{"formula": "LiHf2N", "sg": "P63/mmc", "xc": "r²SCAN", "density [g/cm³]": 9.12, "energy above competing phases [meV/atom]": 227, "cohesive energy [eV/atom]": 5.56, "states at Fermi level [per eV per atom]": 0.23}